Rb3Y2(AsO4)3 in C2/c | DD-RSH-CAM with spin-orbit coupling | computed DD-RSH-CAM minimum direct gap minus fundamental gap: 0.00 eV
MnRu3 in Pm-3m, (111) surface | r²SCAN | γ_surf: 2.24 J m-2
VMn2Pd3 in Amm2 | r²SCAN | volume: 14.8 A^3/atom
HfW4C5 in R-3m | r²SCAN | bulk modulus K: 366 GPa
Ru2P2Se in C2/m | r²SCAN+rVV10 | computed energy gap: 0.00 eV
HfTi7MnB18 in P6mm | r²SCAN | volume: 8.6 A^3/atom
Fe3Ni24Ge5 in Pm-3m | r²SCAN | bulk modulus K: 209 GPa
TlPb2BiO4 in P4mm | HSE | computed minimum direct band gap: 1.84 eV
Ga2GeSi2Te3 in P-3m1 | optB86b-vdW | formation energy per atom: -0.16 eV/atom
CrV3O8 in P-1 | r²SCAN+U | bulk modulus K: 167 GPa
CoAlO3 in R3c, ISPIN = 1 | r²SCAN+U | modulus of rigidity: 167 GPa | elastic modulus: 414 GPa
wurtzite BeS in P63mc | the RPA on formation and cohesion (on r²SCAN's orbitals) | E_f (RPA): -1.32 eV/atom | cohesive energy in the random-phase approximation: 4.29 eV/atom; vs experimental value: BeS (F-43m): formation enthalpy = -1.22 eV/atom (298 K), cohesive energy = 199.7 kcal/mol
YAu3O6 in C2/c | r²SCAN | formation energy per atom: -1.13 eV/atom
FePdPt in P3m1 | r²SCAN | formation energy per atom: -0.18 eV/atom
NbV2C in Cmcm | r²SCAN | formation energy per atom: -0.42 eV/atom
NiMnO2 in Pnnm | r²SCAN+U | largest site-resolved magnetic moment: 4.15 μB | net magnetization: 0.00 T | ferromagnetic stabilization energy relative to the lowest competing magnetic order: -76 meV per magnetic atom